Calculated properties

Compound	System	Theory	Remark	Result
second intermediate in the aqueous cleavage of the Si-N bond of Si(SiH3)(NH2)2-NHSiH3 (a cluster model of silicon-rich nitride) by HF2⁻	3 further explicit waters, etchant at 1 mol/L, associative path; at this point: adduct	ωB97M-V/SMD//B3LYP-D4	-	Si-N Wiberg bond order (bond to the leaving group) 0.59; intrinsic atomic orbital charge on the central Si 1.51 e; intrinsic atomic orbital charge on the leaving N -1.16 e
corundum (aluminium oxide)	Cl replacing O complexed with Cl replacing O, charge +2, atom: Cl with 3 Al at 2.11 to 2.29 Å, 1 Cl at 2.65 Å and 4 O at 2.67 to 2.72 Å, part of the defect	r2SCAN ΔSCF	such values missed their lab check, which had only other elements	core-level Cl 2p binding-energy shift (relative to Cl on O's site at charge +1) -0.67 eV; initial-state part of the Cl 2p shift (relative to Cl on O's site at charge +1) -0.65 eV; final-state (screening) part of the Cl 2p shift (relative to Cl on O's site at charge +1) -0.02 eV